DFT results

When IrCo3 (space group #44) is calculated with TM, the magnetization M is 1.3 μB per atom.